Calculated properties

Crystal	Symmetry	Functional	Result	lab value
Sc2Bi	I4/mmm	r2SCAN	density 6.66 g/cc; signed distance to the hull of all other phases (positive above) 29 meV/atom; cohesive energy 4.08 eV/atom; N(E_F) 0.70 per eV per atom	-
Co6Ni	R-3	r2SCAN	density 9.11 g/cc; signed distance to the hull of all other phases (positive above) 26 meV/atom; cohesive energy 4.70 eV/atom; N(E_F) 0.89 per eV per atom	-
TcO(SeO3)	C2/m, No. 12	r²SCAN+rVV10	density 5.39 g/cc; signed distance to the hull of all other phases (positive above) 69 meV/atom; cohesive energy 4.64 eV/atom	-
K2HgS2	Pbcm	r2SCAN	density 3.68 g/cc; signed distance to the hull of all other phases (positive above) -54 meV/atom; cohesive energy 2.63 eV/atom	-
CaZn2P2	P-3m1, No. 164	r²SCAN+rVV10	density 4.11 g/cc; signed distance to the hull of all other phases (positive above) -105 meV/atom; cohesive energy 3.38 eV/atom	-
PtBr4	C2/c, No. 15	r²SCAN+rVV10	density 6.14 g/cc; signed distance to the hull of all other phases (positive above) 17 meV/atom; cohesive energy 2.71 eV/atom	PtBr4 (Pbca): cohesive energy = 2.43 eV per atom (heats of formation)
MgCd2Bi2	C2/c, No. 15	PBEsol	density 8.11 g/cc; N(E_F) 0.24 per eV per atom	-
Y8P3I8	R-3m, No. 166	PBE	density 4.54 g/cc; signed distance to the hull of all other phases (positive above) 17 meV/atom; cohesive energy 4.29 eV/atom; N(E_F) 0.32 per eV per atom	-
YMgCo2Ni2	Imm2, No. 44	r2SCAN	density 6.74 g/cc; signed distance to the hull of all other phases (positive above) 29 meV/atom; cohesive energy 4.29 eV/atom; N(E_F) 0.43 per eV per atom	-
SmZn3As3	P63/mmc, No. 194	r2SCAN	density 6.24 g/cc; signed distance to the hull of all other phases (positive above) -12 meV/atom	-
CdInGaTe4	I-4, No. 82	r²SCAN+rVV10	density 5.74 g/cc; signed distance to the hull of all other phases (positive above) -3 meV/atom; cohesive energy 2.89 eV/atom	-
LiReN2	P63/mmc, No. 194	r2SCAN	density 10.04 g/cc; signed distance to the hull of all other phases (positive above) -237 meV/atom; cohesive energy 5.34 eV/atom	-
Na2LiSn	F-43m, No. 216	r2SCAN	density 2.95 g/cc; signed distance to the hull of all other phases (positive above) 63 meV/atom; cohesive energy 1.98 eV/atom; N(E_F) 0.54 per eV per atom	-
Ti3CoBe2Al3	P-62m	r2SCAN	density 4.10 g/cc; signed distance to the hull of all other phases (positive above) 19 meV/atom; cohesive energy 4.53 eV/atom; N(E_F) 0.34 per eV per atom	-
Sr2MnUO6	P21/c	r2SCAN	density 6.63 g/cc; signed distance to the hull of all other phases (positive above) 21 meV/atom; cohesive energy 6.04 eV/atom	density = 6.6 g/cm³ (distorted perovskite, from lattice constant, X-ray)
Hf6SiAs2	P-6	r2SCAN	density 12.14 g/cc; cohesive energy 6.20 eV/atom; N(E_F) 0.31 per eV per atom	-
Hg3Te2Br2	I213, No. 199	r²SCAN+rVV10	density 7.69 g/cc; signed distance to the hull of all other phases (positive above) -57 meV/atom; cohesive energy 1.87 eV/atom	density = 7.59 g/cm³ (cubic, calculated from X-ray cell)
NaB3O5	C2, No. 5	PBE	density 2.34 g/cc; cohesive energy 6.30 eV/atom	(Na2O)0.25(B2O3)0.75 (alloy, amorphous): density = 2.266 g/cm³ (annealed glass, batch composition, Archimedes in kerosene)
Se	P3121	r²SCAN+D3	density 5.92 g/cc; signed distance to the hull of all other phases (positive above) 205 meV/atom; N(E_F) 0.11 per eV per atom	Se (phase not stated): density = 4.79 g/cm³ (given as specific gravity)
FeMoN2	Cm	r2SCAN	density 7.65 g/cc; signed distance to the hull of all other phases (positive above) 24 meV/atom; cohesive energy 5.35 eV/atom; N(E_F) 0.12 per eV per atom	-
LiCa4B3N6	Im-3m, No. 229	r2SCAN	density 2.65 g/cc; signed distance to the hull of all other phases (positive above) -41 meV/atom; cohesive energy 5.43 eV/atom	density = 2.615 g/cm³ (cubic, X-ray density)
RaOs2O6	P-31m, No. 162	r2SCAN	density 8.19 g/cc; signed distance to the hull of all other phases (positive above) -13 meV/atom; cohesive energy 5.50 eV/atom	-
SbTeF	Amm2	r²SCAN+D4	density 5.73 g/cc	-
TlAs	P212121, No. 19	r²SCAN+rVV10	density 8.21 g/cc; signed distance to the hull of all other phases (positive above) 44 meV/atom; cohesive energy 2.69 eV/atom	-